Calculated properties

Calculations on a (11-20) slab of LaSeTeTl (R3m, rhombohedral) (8.9 Å film) with rSCAN (remark: doubtful: it includes the strain energy of another functional's geometry) yield a surface energy γ of 0.5 J m-2.
With PBEsol, we obtain for neutral interstitial N in ordered Sr0.75Ca0.25Al2 (P3m1, trigonal) (36-atom cell) a DOS near EF (about ±0.4 eV) of 0.475 states/eV per atom.
With PBEsol, we obtain for a neutral vacancy on the Mg sublattice in Cu4MgSc (F-43m, cubic) (48-atom cell) a DOS near EF (about ±0.4 eV) of 0.537 states/eV per atom.
Calculations on a Li-for-Zn substitution in AgSi2SrZn (I-4m2, tetragonal) (1 in 5) with r2SCAN yield a cell length a of 4.331 Å, a lattice parameter c of 10.48 Å, a mean dopant–neighbour distance over the 4 closest atoms of 2.661 Å and a relative change in volume per atom of 0.553 %.
Calculations on a F-for-O substitution (next to 4 Sn) in a sheet of CuO4Sn3 (1 in 16) with SevenNet-l3i5 (machine-learned potential) yield a ΔE_sub of -0.8 eV.
Calculations on a (10-10) slab of Ag3Pt2Sc3 (P-62m, hexagonal) (6.3 Å film) with HSEsol yield a computed Eg of 0.0 eV.
With r2SCAN, we obtain for a S-for-C substitution in CGe2La2Ru2 (C2/m, monoclinic) (1 in 4) a cell length a of 11.54 Å, a b-axis lattice constant of 4.218 Å, a lattice parameter c of 7.282 Å, a mean dopant–neighbour distance over the 2 closest atoms of 2.212 Å and a relative change in volume per atom of 1.820 %.
Calculations on a (010) slab of Hf2IrO8Ti (Cmm2, orthorhombic) (10.1 Å film) with PBEsol yield a magnetization M of 0.1 μB/atom.